Al3B3N3SbP2 (space group P31m), +0.75% biaxial strain in the (0001) plane; PET-OMat-S (machine-learned potential); volume: 12.7 Å³ per atom
BaHSeBr (space group P6_3mc, hexagonal); revTPSS; volume: 30.9 Å³ per atom